crystal & symmetry & functional & distance between the nearest calcium and nitrogen atoms [angstrom] & distance between the nearest lanthanum and nitrogen atoms [angstrom] & distance between the nearest lanthanum and magnesium atoms [angstrom] \\
\hline
CaLa$_{2}$MgN & P4/mmm, no. 123 & r2SCAN+rVV10 & 2.51 & 2.58 & 3.60 \\